r²SCAN+rVV10 predicts that Br₃CrNa₄Se₂ (P6₃/mmc) has a density ρ of 3.91 g/cc, an energy relative to competing phases of 37 meV atom⁻¹ and a cohesive energy Ec of 3.30 eV atom⁻¹.